Calculated properties

Ti5PtZn2 (I4/mmm), (100)-oriented surface, 9.5 Å thick layer; HISS; density of states N(E) averaged over approximately EF ± 0.2 eV 0.810 states/eV per atom
Sb4SeTe5 (Imm2), (100) surface, 8.7 Å film; r²SCAN+D4; density of states N(E) averaged over approximately EF ± 0.2 eV 0.359 states/eV per atom
Co2AgAl (P3m1), (11-20)-oriented surface, 8.1 Å thick layer; DFT (PBEsol); density of states N(E) averaged over approximately EF ± 0.2 eV 0.844 states/eV per atom; spin polarization P close to the Fermi level -44.96 %; highest spin moment of any atom 1.822 Bohr magnetons
Ag3Al (C2/c); DFT (PBEsol); density of states N(E) averaged over approximately EF ± 0.2 eV 0.270 states/eV per atom